Simulation summary

We ran rev-vdW-DF2 on Co(NO)* → Co* + NO* on the Al/Co-terminated (110) surface of CoAl (remark: this method puts whole depositions too far uphill; the program warned about an electronic state) and found that its energy of reaction with all species adsorbed separately is -0.09 eV.